Computed values

When the etch step (*Ge)2(*GeH)Ge• + CH2F2(g) → (*Ge)2(*GeH)GeF + CH2F(g) (the dangling bond taking F from CH2F2) on Ge(100)-(2×1):H with one H per dimer atom (1.28 nm² surface cell) is calculated with r²SCAN+rVV10, the change in outward dipole moment per cell from the initial surface to the transition state is 0.31 e Å, the TS Hirshfeld charge (reacting Ge atom) is 0.11 e, the TS Hirshfeld charge (reacting C atom) is 0.11 e, the TS Hirshfeld charge (reacting F atom) is -0.19 e and the change in supercell dipole along the outward surface normal, from the pre-reaction surface to the post-reaction surface free of gaseous products is -0.20 e Å.
When the etch step (*GeH)(*Si)2Si(OH) + H2O(g) + H2O(g) → (*Si)2Si(OH)2 + *GeH2 + H2O(g) (H2O breaking the Si-Ge dimer bond, with a second H2O as the proton's relay) on Si0.5Ge0.5(100) with each Si–Ge dimer capped by OH at Si and H at Ge, alternating sides along the row (Si site, nearest neighbors before the step: O 1.66 Å, Si 2.35 Å, Si 2.36 Å, Ge 2.47 Å, bond broken: 2.47 Å, cell area: 1.22 nm²) is calculated with r²SCAN+rVV10 (remark: one random arrangement of the alloy), the change in outward dipole moment per cell from the initial surface to the transition state is 0.24 e Å, the TS Hirshfeld charge (reacting Ge atom) is -0.08 e, the TS Hirshfeld charge (reacting Si atom) is 0.29 e and the change in supercell dipole along the outward surface normal, from the pre-reaction surface to the post-reaction surface free of gaseous products is -0.07 e Å.
We ran r²SCAN+rVV10 on the etch step (*O)3SiF + FNO(g) → (*O)2SiF2 + *ONO (FNO breaking the Si-O back bond) on amorphous SiO2 with 4.1 × 10¹⁴ F atoms/cm² (Si site, starting coordination 1 F (1.56 Å) + 3 O (1.61, 1.62, 1.64 Å), rupture of the 1.64 Å bond, lateral cell area 1.45 nm²) (remark: one patch of a glass that a learned potential made; one site of one small amorphous model; the surface is metastable, as it has a lower form) and found that its change in outward dipole moment per cell from the initial surface to the transition state is -0.25 e Å and its shift in the cell's outward dipole moment in the adsorbed-product state, referenced to the surface before the step is -0.02 e Å.
When the reaction AsH2* → AsH* + H* (decomposition of an adsorbed fragment; the group's H moves to a surface P atom that is three or more bonds from its site, and its As atom bonds to a surface P atom that is three or more bonds from its site) at two bonded surface atoms (Ga-AsH2 and P-H) on otherwise clean GaP(110) (1.25 nm² cell) is calculated with r²SCAN+rVV10 (remark: the saddle may be that of another motion), the change in outward dipole moment per cell from the initial surface to the transition state is -0.19 e Å.
When the reaction H2 → H* + H* (dissociative adsorption) on clean m-HfO2(-111) (1.31 nm² supercell) is calculated with r²SCAN+rVV10, the Δμ⊥ of the cell (outward), products adsorbed relative to the surface before the step is -0.14 e Å.
When the reaction AlCl3(g) + NH2* → NH(AlCl2)* + HCl(g) (exchange with a surface group; the two bonds swap partners) at a surface Al atom on otherwise bare AlN(10-10) surface (H on an adjacent N atom, 1.23 nm² surface cell) is calculated with r²SCAN+rVV10, the Δμ⊥ per cell after the step vs. the surface before it (positive outward, any gas product removed) is -0.23 e Å.
We ran r²SCAN+rVV10 on the reaction TiCl4 → TiCl3* + Cl* (dissociative adsorption) on bare Cu2O(111) (1.24 nm² supercell) (remark: other bonds change too) and found that its change in outward dipole moment per cell from the initial surface to the transition state is -0.14 e Å and its Δμ⊥ of the cell (outward), products adsorbed relative to the surface before the step is -0.07 e Å.